First-principles data

Q: What does LAK on r²SCAN geometries give for an O atom (bonded to 2 In and 1 Ga; 3.55 Å from the defect) at an O vacancy holding one H (charge +1; as H on metal; the missing O was bonded to 4 In; nearest metals In at 2.2 Å, In at 2.3 Å, In at 2.5 Å, In at 2.5 Å and Ga at 3.5 Å) in low-density amorphous structure of InGaZnO4 at 5.53 grams per cubic centimetre (remark: such values missed their lab check; a learned potential made the glass)?
A: The ¹⁷O NMR quadrupolar coupling parameter C_Q is 4.95 MHz.